First-principles data

At the HSE06 level, KCO2H (Cmcm) shows a cell length a of 5.912 Å, a lattice constant b of 6.866 Å, a c of 7.048 Å, a ρ of 1.953 g/cm^3, an average distance from each atom to its closest neighbor of 1.515 Å and a shortest K–X distance (X in the first shell) of 2.845 Å.
At the r2SCAN level, PtNi4Al5 (P4/m, no. 83) (-3% biaxial strain in the (001) plane, other dimensions held) (remark: doubtful) shows an E(ε) − E(0) of 29.60 meV/atom.